Calculated properties

## bare W(110), surface W atom (bonded to H and 10 W, and to C and Pt of the adsorbate; 0.1 Å above the adsorbate-free surface's top heavy atom) beside intact adsorbed Pt(MeCp)Me3, coverage 0.88 per nm²
RPBE ΔSCF on r2SCAN+rVV10 geometries results
remark: its lab check passed, but had no case like this; partly dissociated, with a bond stretched by over 18%; at best metastable, as a reacted form is lower
W 4f7/2 binding energy (referenced to the Fermi level, calibrated to one measured line): 31.41 eV
XPS chemical shift of W 4f7/2 from the substrate component: 0.02 eV